DFT results

compound & space group & theory & result \\
\hline
tetragonal germanium ditelluride & P42/mnm, tetragonal & WC & electronic density of states near the Fermi level (within about 0.2 eV) 0.823 states/eV per atom \\
Al2PSb & P3m1 & PET-OMAD-S (machine-learned potential) & volume per atom 24.5 Å³ per atom \\
monoclinic ordered Mg0.4Zn0.6O & Cm, monoclinic & PBEsol & d_min(O–first shell) 1.964 Å; d_max from O to its first coordination shell 1.989 Å \\
monoclinic Ti2PtAl5 & P2, monoclinic & PET-OMat-S (machine-learned potential) & min. optical phonon freq. at Γ (imag. as negative) 68.94 cm⁻¹ \\